{"formula": "monoclinic HfO2", "sg": "P21/c", "case": "interstitial C, net spin 1 μB at charge -1 and 0 μB at charge -2, in a metastable form at charge -1", "xc": "HSE06", "remark": "one charge is never the lowest (negative U); such energies were too low in their lab check", "Eem for electron capture at q = -1 (vertical, if radiative) [eV]": 1.16, "E_opt (vertical), electron photoionization to the conduction band from charge -2 [eV]": 3.46}